| crystal | system | method | remark | result |
|---|---|---|---|---|
| Cl-terminated α-cristobalite SiO₂(101) (4.9 Cl/nm²) | reaction Cl* + RuO4 → RuO4Cl* (bound by one of its O in the place of that Cl), 1.63 nm² cell, gas at 10 Pa | transition-state theory on rev-vdW-DF2//r2SCAN+rVV10 | this method missed its lab check on sticking probabilities | Arrhenius activation energy of the reaction from the adsorbed state (250 °C) 1.29 eV; log10 of the rate constant of the reaction from the adsorbed state in s⁻¹ (250 °C) -1.1; log10 of the reverse rate constant in s⁻¹ (250 °C) 5.6; log10 of the forward rate per site in s⁻¹, ignoring the reverse reaction (250 °C) -10.4 |
| (110)-oriented silicon terminated with one hydrogen per topmost surface atom | reaction Si-H* + Si3H8 → Si-SiH3* + SiH3(SiH3), 1.25 nm² cell, gas at 10 Pa | transition-state theory on ωB97M-V//r2SCAN+rVV10 | r2SCAN+rVV10 missed its lab check on sticking probabilities | Arrhenius activation energy of the reaction from the adsorbed state (250 °C) 2.73 eV; log10 of the rate constant of the reaction from the adsorbed state in s⁻¹ (250 °C) -14.7; log10 of the reverse rate constant in s⁻¹ (250 °C) -15.0; log10 of the reaction probability per collision (250 °C) -27.7 |
| a-HfO₂ (6.7 OH/nm²) | reaction HfCl4 → HfCl3* + Cl* at a full inhibitor layer of butanoic acid (bound by nPrCOOH + OH* → C4H7O2* + H2O; 5.0 per nm²), 1.19 nm² cell, gas at 10 Pa | transition-state theory on r2SCAN+rVV10 | not checked against measurements; from a constrained structure, not a true saddle; one patch of a glass that a learned potential made; the inhibitors move aside, over an unknown barrier; the top may be a constrained point on the way into the layer; the top of the way in, as none of the reaction's own was located; with estimated vibrations | Arrhenius activation energy of the reaction from the adsorbed state (250 °C) 1.04 eV; log10 of the prefactor of the reaction from the adsorbed state in s⁻¹ (250 °C) 11.4; log10 of the rate constant of the reaction from the adsorbed state in s⁻¹ (250 °C) 1.3; log10 of the forward rate per site in s⁻¹, ignoring the reverse reaction (250 °C) -7.7 |
| pristine TiN(100) | reaction Ru(EtCp)2 → C14H17Ru* + H* (by C-H scission, on the surface's metal atoms; Ru(EtCp)2 = bis(ethylcyclopentadienyl)ruthenium) at a full inhibitor layer of p-toluidine (bound by toluidine → C7H8N* + ½ H2; 5.6 per nm²), 1.78 nm² cell, gas at 10 Pa | transition-state theory on optB88-vdW//r2SCAN+rVV10 | not checked against measurements; a surface atom is drawn up, over an unknown barrier; from a constrained structure, not a true saddle; its electronic state is in doubt; with estimated vibrations | Arrhenius activation energy of the reaction from the adsorbed state (250 °C) 7.12 eV; log10 of the rate constant of the reaction from the adsorbed state in s⁻¹ (250 °C) -55.1; log10 of the reaction probability per collision (250 °C) -67.2 |